We ran ωB97M-V/SMD//B3LYP-D4 on the aqueous oxidation of the Si-H bond of Si(OSiH3)3-H (a cluster model of silicon's native oxide) by H2O2 with HF (nonconcerted oxidation, 3 additional explicit H₂O, 1 M preformed etchant complex) (remark: this method missed its lab check) and found that its electronic energy of the reactant complex relative to the isolated reactants is -21.6 kJ/mol, its electronic energy change from the isolated reactants to the first TS (silicon–oxygen bond formation and hydrogen transfer) is 20.9 kJ/mol, its electronic energy of INT (adduct) relative to infinitely separated reactants is 11.6 kJ/mol, its electronic energy of the second transition state relative to the separated reactants (H-O forms, Si-H breaks, O-O breaks and H transfer) is 72.4 kJ/mol and its electronic energy change from the isolated reactants to the product complex is -484.6 kJ/mol.
When HF attack on a Si(OH)3-OSiH3 cluster representing SiO2 with Si–O bond rupture in aqueous medium (4 added explicit waters, c(etchant) = 1 mol/L, along the associative path) is calculated with ωB97M-V/SMD//B3LYP-D4 (remark: this method missed its lab check), the electronic energy of the reactant complex relative to the isolated reactants is -51.1 kJ/mol, the ΔE‡_el (separated reactants → TS1, Si-F bond formation) is -19.9 kJ/mol, the electronic energy of intermediate 1 (adduct) referenced to the infinitely separated reactants is -41.2 kJ/mol, the E_el(TS2, H transfer) − E_el(separated reactants) is -28.1 kJ/mol, the electronic energy of the second intermediate (adduct) relative to the isolated reactants is -32.1 kJ/mol and the third-step (Si–O bond scission) transition-state electronic energy relative to the reactants at infinite separation is -34.2 kJ/mol.
When the reaction of H3O⁺(aq) with the GaP model cluster Ga(OH)2(H2O)-PH2 that hydrolyzes the Ga–P bond (1 further explicit water, etchant at 1 mol/L, hydrolysis) is calculated with ωB97M-V/SMD//B3LYP-D4 (remark: this method missed its lab check; includes the metal's uptake of water; the metal may hold too few waters; with so few waters the separated reactants lie too high, so the etchant seems too reactive), the electronic energy of the reactant complex relative to the isolated reactants is -90.0 kJ/mol, the electronic energy of the first transition state relative to the separated reactants (H transfer) is -6.2 kJ/mol, the electronic energy of the intermediate relative to the separated reactants (with the bond whole and no new group other than water on the metal) is -62.0 kJ/mol, the E_el(TS2, Ga–P cleavage) − E_el(separated reactants) is -58.2 kJ/mol and the electronic energy change from the isolated reactants to the product complex is -62.2 kJ/mol.
When Si-Si bond cleavage in SiH2(OH)-SiH2OH (a cluster model of silicon) by HF2⁻ in aqueous solution (3 added explicit waters, c(etchant) = 1 mol/L, along the associative path) is calculated with ωB97M-V/SMD//B3LYP-D4 (remark: this method missed its lab check), the electronic energy of the reactant complex relative to the isolated reactants is -51.2 kJ/mol, the E_elec rel. to isolated reactants (TS1, Si-F formation, 2 × H transfer) is -18.6 kJ/mol, the electronic energy of intermediate 1 (adduct) referenced to the infinitely separated reactants is -43.8 kJ/mol, the electronic energy of the second transition state (Si–Si bond breaking) with respect to the isolated reactants is 3.4 kJ/mol, the ΔE_elec of INT2 (bond broken, new group on the center) vs. separated reactants is -1.0 kJ/mol and the electronic energy of the third transition state (2 hydrogen transfers) with respect to the isolated reactants is 1.5 kJ/mol.
When the reaction of H3O⁺(aq) with the In2O3 model cluster InF2(H2O)-OIn(OH)2(H2O) that hydrolyzes the In–O bond (explicit solvation by 3 extra waters, 1 molar etchant, hydrolytic mechanism) is calculated with ωB97M-V/SMD//B3LYP-D4 (remark: this method missed its lab check; includes the metal's uptake of water; the metal may hold too few waters; forms with a further bridge, which can be much lower, were left out), the electronic energy of the reactant complex relative to the isolated reactants is -187.7 kJ/mol, the ZPE-uncorrected electronic energy of the In–O scission saddle point relative to the separated-reactant limit is -136.6 kJ/mol and the electronic energy change from the isolated reactants to the product complex is -144.6 kJ/mol.
We ran ωB97M-V/SMD//B3LYP-D4 on the aqueous cleavage of the Si-O bond of Si(OCH3)2(CH2OC(O)(C(CH3)(=CH2)))-OCH3 by OH⁻ (3 further explicit waters, etchant at 1 mol/L, associative path) (remark: this method missed its lab check) and found that its electronic energy of the reactant complex relative to the isolated reactants is -38.0 kJ/mol, its ΔE‡_el (separated reactants → TS1, Si-O bond formation) is -14.9 kJ/mol, its electronic energy of INT (adduct) relative to infinitely separated reactants is -77.8 kJ/mol, its electronic energy at the second saddle point (breaking Si···O bond, 2 transfers of H) with the separated reactants taken as zero is -33.6 kJ/mol and its electronic energy change from the isolated reactants to the product complex is -99.4 kJ/mol.
We ran ωB97M-V/SMD//B3LYP-D4 on the aqueous cleavage of the Si-N bond of Si(NHSiH3)(OH)2-NHSiH3 (a cluster model of silicon nitride) by OH⁻ (3 further explicit waters, etchant at 1 mol/L, associative path) (remark: this method missed its lab check) and found that its electronic energy of the reactant complex relative to the isolated reactants is -81.1 kJ/mol, its ΔE‡_el (separated reactants → TS1, Si-O bond formation) is -31.1 kJ/mol, its electronic energy of intermediate 1 (adduct) referenced to the infinitely separated reactants is -76.9 kJ/mol, its E_el(TS2, H transfer) − E_el(separated reactants) is -32.9 kJ/mol, its electronic energy of the second intermediate (adduct) relative to the isolated reactants is -48.2 kJ/mol and its electronic energy at the third saddle point (breaking Si···N bond, transfer of H) with the separated reactants taken as zero is -44.2 kJ/mol.
We ran ωB97M-V/SMD//B3LYP-D4 on Zn–O cleavage by H3PO4(aq) in Zn(OH)(H2O)2–OGa(OH)2(H2O) (In, Ga, Zn or Sn oxide model cluster, e.g. for IGZO or ITO) (plus 3 explicit H2O, etchant conc. 1 M, route beginning with attachment of the incoming group to the metal) (remark: this method missed its lab check; includes the metal's uptake of water; the metal may hold too few waters; forms with a further bridge, which can be much lower, were left out) and found that its electronic energy of the reactant complex relative to the isolated reactants is -136.9 kJ/mol, its ΔE‡_el (separated reactants → TS1, Zn-O bond formation) is -109.0 kJ/mol, its reaction intermediate electronic energy (bond not yet cleaved, incoming non-water group coordinated to the metal, zero at infinitely separated reactants) is -149.0 kJ/mol, its E_el(TS2, Zn–O cleavage) − E_el(separated reactants) is -122.2 kJ/mol and its electronic energy change from the isolated reactants to the product complex is -126.6 kJ/mol.
When the aqueous cleavage of the Si-O bond of Si(CH3)3-OSiH3 (a cluster model of a low-k organosilicate) by H3PO4 (3 further explicit waters, etchant at 1 mol/L, direct path with no adduct) is calculated with ωB97M-V/SMD//B3LYP-D4 (remark: this method missed its lab check), the electronic energy of the reactant complex relative to the isolated reactants is -31.6 kJ/mol, the electronic energy of the transition state relative to the separated reactants (Si-O forms, Si-O breaks and 3 H transfers) is 49.1 kJ/mol and the electronic energy change from the isolated reactants to the product complex is -45.5 kJ/mol.
When the aqueous cleavage of the Si-Si bond of Si(OH)2-Si on an edge of a ten-atom cage cut from silicon and capped with H, as on a (100) face (a cluster model of silicon) by water (3 further explicit waters, in pure water, direct path with no adduct) is calculated with ωB97M-V/SMD//B3LYP-D4 (remark: this method missed its lab check), the electronic energy of the reactant complex relative to the isolated reactants is -43.4 kJ/mol, the electronic energy of the first transition state relative to the separated reactants (Si-O forms, Si-Si breaks and H transfer) is 25.3 kJ/mol, the relative electronic energy of the bond-cleaved intermediate with a new group on the central atom (separated reactants as zero) is 3.8 kJ/mol, the electronic energy ΔE of the second TS (transfer of 2 H) measured from the separated reactants is 24.5 kJ/mol and the electronic energy change from the isolated reactants to the product complex is -122.5 kJ/mol.
We ran ωB97M-V/SMD//B3LYP-D4 on Si(OSiH3)2(OH)–CH3 + H3O⁺(aq) (Si–C acid hydrolysis, low-k OSG cluster model) (1 M etchant, +3 explicit H2O, dissociative route) (remark: this method missed its lab check; probably too high, as the hydronium must stay beside the bond) and found that its electronic energy of the reactant complex relative to the isolated reactants is -37.1 kJ/mol, its electronic energy of the first transition state relative to the separated reactants (Si-C breaks and 3 H transfers) is 133.9 kJ/mol, its electronic energy of the first intermediate relative to the separated reactants (with the bond broken and nothing in its place) is 121.4 kJ/mol, its electronic energy of the second transition state relative to the separated reactants (Si-C forms and H transfer) is 132.1 kJ/mol, its electronic energy of the second intermediate relative to the separated reactants (with the bond whole) is 124.8 kJ/mol and its electronic energy change from the isolated reactants to the product complex is -105.3 kJ/mol.
We ran ωB97M-V/SMD//B3LYP-D4 on the aqueous oxidation of the Si-Si bond of Si(SiH3)(PH2)(OH)-SiH3 (a cluster model of silicon with phosphorus) by H2O2 (stepwise oxidative pathway, 1 M etchant, 3 added explicit waters) (remark: this method missed its lab check) and found that its electronic energy of the reactant complex relative to the isolated reactants is -33.4 kJ/mol, its E_elec rel. to isolated reactants (TS1, Si-O formation, 2 × H transfer) is 58.6 kJ/mol, its electronic energy of INT (adduct) relative to infinitely separated reactants is 23.9 kJ/mol, its electronic energy of the second transition state relative to the separated reactants (Si-O forms, Si-Si breaks, O-O breaks and 2 H transfers) is 31.6 kJ/mol and its electronic energy change from the isolated reactants to the product complex is -569.1 kJ/mol.